DFT results

Within HSE06-D3(BJ)//r²SCAN+rVV10 with a ωB97M-V cluster correction, the etch step (*O)SiF3 + MeOH(g) → *OH + SiF3(OCH3)(g) (MeOH breaking the last Si-O back bond; once the site has reacted with 1 HF) on OH-terminated α-quartz SiO2(0001) (geminal silanols, 9.7 OH/nm²) (simulation cell of 1.44 nm²) (remark: not checked against measurements; a better way to the gas may need less) is found to have an energy required to desorb the volatile reaction product of 0.35 eV.

Within ωB97M-V//r²SCAN+rVV10 with a CCSD(T) cluster correction, the etch step (*N)SiF3 + *Si-F → *N-*Si + SiF4(g), where the two that stay were already bonded before the step (SiF4 leaving, with a neighbour's F; once the site has reacted with 2 HF) on (0001) face of beta-Si3N4 bearing 6.0 fluorine atoms and 6.0 NH per square nanometer (surface area of 1.50 nm² per cell) (remark: r2SCAN+rVV10 missed its lab check on desorption; the product is barely a minimum) is found to have an energy of the desorbed gaseous product relative to its adsorbed state of 0.44 eV.

The reaction H* + H* → H2(g) (recombinative desorption) at neighbouring atoms of two dimers in one row (Si-H and Si-H) on otherwise clean Si0.5Ge0.5(001)-2×1 with its in-plane lattice constant fixed to that of Si (strain −2.0%) (A = 2.36 nm² per surface cell) was studied in HSE06-D3(BJ)//r²SCAN+rVV10 (remark: not checked against measurements; includes a rearrangement after desorption; its electronic state is in doubt; one random arrangement of the alloy), where its energy needed to release the adsorbed product into the gas phase equals -0.09 eV.

Within ωB97M-V//r²SCAN+rVV10, the reaction O-H* + GaMe3 → O-GaMe2* + CH4 (first ligand exchange) on Si(100)-(2×1) with one OH and one H per dimer, all OH on the same side of the dimer row (A = 1.18 nm² per surface cell) (remark: not checked against measurements; includes a rearrangement after desorption) is found to have an energy needed to release the adsorbed product into the gas phase of -0.11 eV.